{"formula": "monoclinic SiC3O8", "sg": "No. 5", "xc": "HSE06", "formation energy per atom [eV per atom]": -1.40}
{"formula": "triclinic In2NAs", "sg": "No. 1", "case": "neutral vacant nitrogen site (site 2 of 3), 24-atom cell", "xc": "r²SCAN", "average outward movement of the atoms coordinating the defect site [Å]": -0.013, "displacement d_max of the most displaced host atom [Å]": 0.237}
{"formula": "orthorhombic ordered SnSTe0.5Se0.5", "sg": "No. 26", "xc": "r2SCAN+D3(BJ)", "ρ [g/cm3]": 5.306, "average nearest-neighbor distance [Å]": 2.658, "lattice constant a [Å]": 3.826, "unit-cell edge length b [Å]": 6.567, "average distance d_avg from Se to the 3 nearest atoms [Å]": 2.713, "average distance d_avg from Te to the 3 nearest atoms [Å]": 2.875}
{"formula": "tetragonal Be2Zn3SSe4(100)", "sg": "No. 119", "case": "3.8 Å film", "xc": "HISS", "remark": "doubtful: it includes the strain energy of another functional's geometry", "surface energy [J/m^2]": 0.31}
{"formula": "BaAu2BiSb", "sg": "P4/nmm", "case": "(100) surface, 7.4 Å film", "xc": "r²SCAN", "surface energy [J/m^2]": 0.50}
{"formula": "tetragonal ordered Mg0.8Zn0.2Rh(110)", "sg": "No. 123", "case": "8.7 Å film", "xc": "r2SCAN+SOC", "E_vac − E_F [eV]": 4.38}
{"formula": "trigonal LaPbSbO6", "sg": "No. 149", "case": "neutral interstitial hydrogen atom, 27-atom cell", "xc": "MGGAC", "cell spin magnetic moment [μB]": 0.998, "largest atomic spin magnetic moment [μB]": 0.324}
{"formula": "orthorhombic La2CuZn4Ga3", "sg": "No. 21", "case": "indium atom occupying a zinc lattice site (site 3 of 3), 1 in 12", "xc": "AM05", "remark": "doubtful: it includes the strain energy of another functional's geometry", "energy of substitution [eV]": -0.11}
{"formula": "ilmenite-type ZnTiO3(10-11)", "case": "4.2 Å film", "xc": "r²SCAN", "surface energy [J/m^2]": 0.85}
{"formula": "orthorhombic InGaS3", "sg": "No. 36", "xc": "BEEF-vdW", "formation energy per atom [eV per atom]": -0.68}
{"formula": "Sb4S2SeTe3", "sg": "Cm", "case": "sheet, 1 layer", "xc": "sX-LDA", "calculated electronic band gap [eV]": 1.04}
{"formula": "orthorhombic Hf3TaC2N2", "sg": "No. 65", "case": "neutral vacant hafnium site (next to 2 C and 4 N), 32-atom cell, from the pure elements", "xc": "LDA", "remark": "doubtful: it includes the strain energy of another functional's geometry", "defect formation energy [eV]": 4.23}
{"formula": "Hf3Pd2Al7", "sg": "C2/m", "xc": "r²SCAN", "lattice constant a [Å]": 9.090, "unit-cell edge length b [Å]": 5.248, "cell parameter along the c axis [Å]": 8.836}
{"formula": "rhombohedral MgAg3Ga3", "sg": "No. 148", "xc": "r²SCAN", "formation energy per atom [eV per atom]": -0.03}
{"formula": "PtAg", "case": "(110) film, about 8 Å thick ({100} on the underlying cubic axes), with Au for the outermost Ag", "xc": "rev-vdW-DF2", "E_vac − E_F [eV]": 5.67}
{"formula": "TaWMo4P6", "sg": "P1", "case": "neutral Mo vacancy (site 2 of 4), 36-atom cell", "xc": "PBEsol", "average DOS within approximately ±0.4 eV of the Fermi level [states/eV per atom]": 0.382}
{"formula": "Rb3KAu2Sb2", "sg": "Pm", "case": "neutral K vacancy, 32-atom cell", "xc": "r²SCAN", "remark": "doubtful: the moment doesn't fit the electron count, so bands are partly filled on this k-mesh", "cell spin magnetic moment [μB]": 0.725, "largest atomic spin magnetic moment [μB]": 0.087}
{"formula": "monoclinic CaZn3Ge2(100)", "sg": "No. 12", "case": "21.5 Å film", "xc": "r²SCAN", "average DOS within approximately ±0.2 eV of the Fermi level [states/eV per atom]": 0.240}
{"formula": "trigonal Sr6Rh2Ag(11-20)", "sg": "No. 162", "case": "14.7 Å film", "xc": "r²SCAN", "average DOS within approximately ±0.2 eV of the Fermi level [states/eV per atom]": 0.684}
{"formula": "tetragonal ScZrTi2P2(100)", "sg": "No. 107", "case": "5.5 Å film", "xc": "HSE06", "remark": "doubtful: it includes the strain energy of another functional's geometry", "surface energy [J/m^2]": 2.05}
{"formula": "La2Ni2Ga", "sg": "P4/mbm", "case": "(100) surface, 3.6 Å film", "xc": "r²SCAN", "average nearest-neighbor distance [Å]": 2.479, "z_max − z_min of the slab's atomic positions [Å]": 2.928, "shortest interatomic distance [Å]": 2.442}
{"formula": "orthorhombic Ta5MoIr6", "sg": "No. 38", "case": "far pair", "xc": "r²SCAN", "average DOS within approximately ±0.4 eV of the Fermi level [states/eV per atom]": 0.691, "defect–defect interaction energy (negative if attractive) [eV]": 0.077}
{"formula": "rhombohedral LaFe(11-20)", "sg": "No. 166", "case": "7.9 Å film", "xc": "WC", "E_vac − E_F [eV]": 2.32}
{"formula": "tetragonal Hf5Co2Au", "sg": "No. 140", "case": "gallium atom occupying a gold lattice site, 1 in 4", "xc": "HSE06", "average DOS within approximately ±0.4 eV of the Fermi level [states/eV per atom]": 0.660}